vanadium metal (Fd-3m), (111) face, thickness t = 9.9 Å by PBEsol => surface energy 3.06 J/m2; vs experiment: V (bcc, Im-3m): mean surface energy 2.5 J/m²
TaGeSb (P4/nmm), (100) face, thickness t = 11.1 Å by HSE06 (remark: doubtful: it includes the strain energy of another functional's geometry) => surface energy 1.64 J/m2
CrRh (Cmmm), (100) face, thickness t = 8.6 Å by HSE06 (remark: doubtful: it includes the strain energy of another functional's geometry) => surface energy 3.04 J/m2
Nb4Ni (Fmmm), (010) face, thickness t = 8.6 Å by vdW-DF-cx (remark: doubtful: it includes the strain energy of another functional's geometry) => surface energy 2.63 J/m2
Mg2Y3Au3Zn (Amm2), (010) face, thickness t = 6.5 Å by PBEsol => surface energy 1.35 J/m2
Na4GaI5 (C2/m), (100) face, thickness t = 19.7 Å by HSE06 => surface energy 0.25 J/m2
Ti6RuFe (I4/mmm), (100) surface, 4.2 Å film by r²SCAN => surface energy 2.00 J/m2
Sr3RhN3 (P6_3/m), (0001) face, thickness t = 5.3 Å by r2SCAN+SOC => surface energy 0.74 J/m2
Nb4W3 (R-3m), (0001) face, thickness t = 6.5 Å by HISS+SOC (remark: doubtful: it includes the strain energy of another functional's geometry) => surface energy 3.96 J/m2
Mg2Y2Cu (Ibam), (100) surface, 12.7 Å film by LDA (remark: doubtful: it includes the strain energy of another functional's geometry) => surface energy 1.22 J/m2
AuIn2SnBi (P3m1), (11-20) face, thickness t = 4.5 Å by HSE06 (remark: doubtful: it includes the strain energy of another functional's geometry) => surface energy 0.35 J/m2
Ir2Rh (P-3m1), (10-10) face, thickness t = 9.3 Å by r2SCAN+SOC => surface energy 2.89 J/m2